Computed values

r2SCAN predicts that PtS [P42/mmc] (at 600 K) has a median free path (heat carriers) of 79 nm, a median speed (heat carriers) of 2.5 km/s and a median lifetime (heat carriers) of 30 ps.
r2SCAN predicts that ZnRuO4 [P2/c, no. 13] (for T = 300 K) has a median free path (heat carriers) of 18 nm, a median speed (heat carriers) of 2.9 km/s and a median lifetime (heat carriers) of 5.0 ps.
r2SCAN gives LuYO2(O2) [Cm, no. 8] (for T = 600 K) a median free path (heat carriers) of 23 nm, a median speed (heat carriers) of 3.0 km/s and a median lifetime (heat carriers) of 7.2 ps.
r2SCAN predicts that Zn3BeO4 [I-42m, no. 121] (for T = 600 K) has a median free path (heat carriers) of 41 nm, a median speed (heat carriers) of 3.4 km/s and a median lifetime (heat carriers) of 9.3 ps.
r2SCAN gives Ca3TaN3 [Cmcm] (at 300 K) a median free path (heat carriers) of 33 nm, a median speed (heat carriers) of 3.1 km/s and a median lifetime (heat carriers) of 9.9 ps.
r2SCAN predicts that Ca3Si2As4 [C2/c, no. 15] (for T = 600 K) has a median free path (heat carriers) of 18 nm, a median speed (heat carriers) of 2.6 km/s and a median lifetime (heat carriers) of 6.1 ps.
r2SCAN predicts that MoFeSi [F-43m, no. 216] (for T = 600 K) has a median free path (heat carriers) of 27 nm, a median speed (heat carriers) of 3.8 km/s and a median lifetime (heat carriers) of 7.1 ps.
r2SCAN gives Pd2B [Pnnm, no. 58] (for T = 600 K) a median free path (heat carriers) of 4.1 nm, a median speed (heat carriers) of 2.1 km/s and a median lifetime (heat carriers) of 2.1 ps.